Computed values

With DFT (LDA), we obtain for Mn<sub>6</sub>GaSn in P-6m2 (remark: not the ground state; doubtful: it includes the strain energy of another functional's geometry) an enthalpy of formation of 0.2 eV/atom. With MACE-MPA-0 (machine-learned potential), we obtain for Pt<sub>3</sub>IrGeSi<sub>3</sub> in Pm an enthalpy of formation of -0.6 eV/atom. Calculations on HfNb<sub>2</sub>N<sub>3</sub> in P-3m1 with optB88-vdW (remark: doubtful: it includes the strain energy of another functional's geometry) yield an enthalpy of formation of -1.6 eV/atom. Calculations on ordered Mg<sub>2</sub>Sn<sub>0.5</sub>Si<sub>0.5</sub>O<sub>4</sub> in F-43m with MACE-MPA-0 (machine-learned potential) yield an enthalpy of formation of -2.6 eV/atom. Calculations on As<sub>2</sub>Pb<sub>2</sub>O<sub>7</sub> in Fd-3m with DFT-PBE yield an enthalpy of formation of -1.0 eV/atom. With DFT (LDA), we obtain for high-temperature tetragonal niobium oxyphosphate (initially P4/n) (remark: doubtful: it includes the strain energy of another functional's geometry) an enthalpy of formation of -2.8 eV/atom. Calculations on pyrite-type palladium disulfide with DFT-PBE yield an enthalpy of formation of -0.2 eV/atom. Experiment gives PdS2 (Pbca) a formation enthalpy of -18.7 kcal/mol (298 K). Calculations on SrHfB₄C₄ in P4/m with PET-OMAD-S (machine-learned potential) yield an enthalpy of formation of -0.2 eV/atom. With MS2, we obtain for ordered W<sub>0.75</sub>Mo<sub>0.25</sub>Te<sub>2</sub> in Pm (remark: doubtful: it includes the strain energy of another functional's geometry) an enthalpy of formation of -0.2 eV/atom. Calculations on NbVS3Te in P3m1 with DFT-r2SCAN (remark: doubtful: it includes the strain energy of another functional's geometry) yield an enthalpy of formation of -1.0 eV/atom. With RPBE, we obtain for NbTiV<sub>2</sub>O<sub>8</sub> in Pm (remark: doubtful: it includes the strain energy of another functional's geometry) an enthalpy of formation of -2.4 eV/atom. Calculations on Co<sub>3</sub>PtNiSi<sub>5</sub> in P4mm with DFT-PBE yield an enthalpy of formation of -0.3 eV/atom.